Calculated properties

## LiSrIrH6 in F-43m, #216
DFT-r2SCAN results
shortest Ir–H bond length: 1.67 Å
shortest Li–H bond length: 2.59 Å
shortest Sr–H bond length: 2.59 Å

## CH2CoO3 in R-3
r²SCAN+U+rVV10 results
mean Bader effective charge QB of Co: 1.45 e
mean Bader effective charge QB of H: 0.34 e
mean Bader effective charge QB of C: 1.71 e
mean Bader effective charge QB of O: -1.28 e

## Ca4Ti3O10 in I4/mmm, #139
DFT-r2SCAN results
density: 3.83 g/cc

## Zr4Co2Zn5 in P2/m, #10
DFT-r2SCAN results
stiffness coefficient c46: 2.3 GPa